Simulation summary

According to r2SCAN meta-GGA, a tetragonal VIr2(112) slab [I41/amd] has a work function of 4.6 eV. At the r2SCAN meta-GGA level, a tetragonal TiTa2B2(310) slab [P4/mbm] shows a work function of 4.2 eV. At the r2SCAN meta-GGA level, a cubic TiW3(331) slab [Fm-3m] shows a work function of 4.4 eV. According to r2SCAN meta-GGA, a tetragonal Fe2Pt(102) slab [I4/mmm] has a work function of 4.5 eV. At the r2SCAN meta-GGA level, the (11-20) surface of Zr5Sn3P [P63/mcm] shows a work function of 4.2 eV. According to r2SCAN meta-GGA, a hexagonal HfTa2GeC2(10-12) slab [P63/mmc] has a work function of 3.9 eV. At the r2SCAN meta-GGA level, a cubic Fe3AuN(210) slab [Pm-3m] shows a work function of 4.2 eV. At the r2SCAN meta-GGA level, a tetragonal PrPdSb2(102) slab [P4/nmm] shows a work function of 4.0 eV. According to r2SCAN meta-GGA, a tetragonal Ag3SnTe4(101) slab [I-42m] has a work function of 4.8 eV. At the r2SCAN meta-GGA level, a tetragonal Sc4Bi2O(001) slab [I4/mmm] shows a work function of 2.9 eV. According to r2SCAN meta-GGA, an orthorhombic TiGeSi(150) slab [Cmcm] has a work function of 4.4 eV. According to r2SCAN meta-GGA, a tetragonal Th2SnN2(103) slab [I4/mmm] has a work function of 3.3 eV. According to r2SCAN meta-GGA, an orthorhombic Ca3PtZn2(101) slab [Pnma] has a work function of 2.7 eV. According to r2SCAN meta-GGA, an orthorhombic Ca2Rh3Ga5(121) slab [Ibam] has a work function of 3.0 eV. At the r2SCAN+rVV10 level, an orthorhombic HfNb2C2(011) slab [Immm] shows a work function of 3.7 eV. According to r2SCAN meta-GGA, a cubic Ti6ZnSb(221) slab [Pm-3] has a work function of 3.7 eV. According to r2SCAN meta-GGA, a CaCu5-type SrPt5(21-30) slab has a work function of 4.0 eV. According to r2SCAN meta-GGA, the (201) surface of YGa6 [P4/nbm] has a work function of 4.2 eV. According to r2SCAN+rVV10, the (11-20) surface of Nb5CuSn3 [P63/mcm] has a work function of 4.4 eV. According to RPBE, the (013) surface of Pd4GeSb [Pnma] has a work function of 4.4 eV. According to r2SCAN meta-GGA, the (311) surface of Ta2NbRu3 [Pmma] has a work function of 4.5 eV. According to r2SCAN meta-GGA, an orthorhombic Y3Ni2Ga9(031) slab [Immm] (spin polarization neglected) has a work function of 3.8 eV. According to r2SCAN+rVV10, a trigonal Bi2Se(0001) slab [P-3m1] has a work function of 4.5 eV. According to r2SCAN meta-GGA, a tetragonal BaAl2Si2(103) slab [I4/mmm] has a work function of 3.8 eV. At the r2SCAN meta-GGA level, a hexagonal Hf3GaC2(10-10) slab [P63/mmc] shows a work function of 3.6 eV. At the r2SCAN meta-GGA level, a cubic ZrRh3B(110) slab [Pm-3m] shows a work function of 4.0 eV. According to r2SCAN+rVV10, an orthorhombic NbSeS(010) slab [Pnnm] has a work function of 5.8 eV. At the r2SCAN+rVV10 level, the (001) surface of V3Te2 [I4/mmm] shows a work function of 4.0 eV. According to r2SCAN meta-GGA, an orthorhombic MoRu2(310) slab [Cmcm] has a work function of 4.5 eV. According to r2SCAN meta-GGA, the (001) surface of SrPd4Si4 [I4/m] has a work function of 4.4 eV. According to r2SCAN meta-GGA, a tetragonal MoBe4(001) slab [I4/mmm] has a work function of 4.8 eV. According to r2SCAN meta-GGA, an orthorhombic Y12Ag5In(010) slab [Immm] has a work function of 3.4 eV.